Compound  Symmetry  Case  Theory  Maximum host-atom displacement [Å]
Hf₃Ge₃N₈  No. 146  neutral interstitial H atom, 28-atom cell  DFT (PBEsol)  0.175
W2S3Se  P3m1  neutral F interstitial, 24-atom cell  PBE+D3(BJ)  0.961
ordered Ge₀.₅Si₀.₅O₂  No. 4  neutral interstitial Li atom, 24-atom cell  DFT (PBEsol)  0.316
anatase IrO₂  No. 141  neutral interstitial H atom, 30-atom cell  r2SCAN meta-GGA  0.311
3C-SiC  -  neutral interstitial H atom, 54-atom cell  DFT (PBEsol)  0.133
ScInAl₂O₆  No. 146  neutral interstitial F atom, 40-atom cell  DFT (PBEsol)  1.131
ZnGa2S2Se2  Cmm2  neutral H interstitial, 28-atom cell  DFT-LDA  0.276
B1 PbS  -  neutral interstitial O atom, 32-atom cell  DFT (PBEsol)  0.502